Q: What does r²SCAN+SOC give for a CuPt3(11-20) slab (R-3m) (d_slab = 8.2 Å)?
A: The DOS within ~0.2 eV of E_F is 1.324 states/eV per atom.

Q: What does r²SCAN give for a neutral chromium-on-niobium antisite (Cr_Nb) in NbCrCN (P4/mmm) (32-atom host supercell)?
A: The DOS within ~0.4 eV of E_F is 0.324 states/eV per atom, the spin polarisation near the Fermi level is -1.94 %, the M_tot per cell is 2.033 μB and the largest atomic spin magnetic moment is 2.793 μB.

Task: estimate the GGA-PBEsol result for a neutral vacancy on the platinum sublattice (V_Pt) (next to 8 Pt, 2 W and 2 Zn) in ZnPt6W (P4/mmm) (pure-element reservoirs, 32-atom supercell).
Answer: ΔE_f 1.8 eV

Q: What does EAM (force field) give for a CuPd2Ta(110) slab (P4/mmm) (d_slab = 10.0 Å)?
A: The surface energy is 1.6 J/m².